Calculated properties

Within PBE, HfTiO4 [I-4m2, tetragonal] (biaxial ε_∥ = -0.8%, (001) plane) is found to have a strain-induced change in total energy of 1.371 meV/atom and a direction-averaged in-plane stress σ_ip (positive for tension) of -2.147 GPa.